First-principles data

ordered K0.5Na0.5F [I41/amd] / HSE / volume per atom: 16.1 Å^3/atom
Pd8Au [I4/mmm] / r²SCAN / volume per atom: 15.2 Å^3/atom